{"formula": "InAuZrTe3", "case": "(010) film, about 8 Å thick (on the ordered crystal's own axes), with Tl for the outermost In", "xc": "DFT-r2SCAN", "work function Φ [eV]": 3.6}
{"formula": "Y8Al (110)", "sg": "I4/mmm", "case": "22.1 Å slab", "xc": "DFT-r2SCAN", "mean density of states in a window of roughly ±0.2 eV centred on EF [states/eV per atom]": 1.750}
{"formula": "Hf2VS4Se2", "sg": "C2/m", "case": "two-dimensional (2D) nanosheet, 1 ML", "xc": "r2SCAN+D3(BJ)", "cleavage energy Ecl [J/m^2]": 0.4}
{"formula": "MnNiN2", "sg": "I-42d", "case": "Cu-for-Ni substitution (CuNi), on 1 of 8 sublattice sites", "xc": "optB88-vdW", "mean density of states in a window of roughly ±0.4 eV centred on EF [states/eV per atom]": 0.706}
{"formula": "Hf4TiS10", "sg": "P-3m1", "case": "neutral Hf vacancy (site 1 of 2), 45-atom cell, from the pure elements", "xc": "rVV10", "formation enthalpy [eV]": 7.1}
{"formula": "FeSi", "sg": "Pm-3m", "case": "Co substituting for Fe, 1 in 16", "xc": "DFT-PBEsol", "ΔE_sub [eV]": 0.4}
{"formula": "Ag3I2ClBr6", "sg": "C2/m", "xc": "r2SCAN+D3(BJ)", "direction-averaged hole mass mh (harmonic mean) [m_e]": 1.110}
{"formula": "InGa2As3", "sg": "Pmm2", "case": "Si-for-Ga substitution (SiGa) (site 2 of 3), on 1 of 8 sublattice sites", "xc": "DFT-HSE06", "computed largest energy gap near the Fermi level [eV]": 0.474, "computed HOMO-LUMO energy gap ΔEHL [eV]": 0.000}